Calculated properties

sodium tantalum nitride NaTaN2 [I-42d], (110) slab, 11.3 Å thick film | r²SCAN | ionization potential 3.91 eV
PbCdSTe [R3m], (11-20) surface, 8.4 Å film | PBEsol | electron affinity 3.72 eV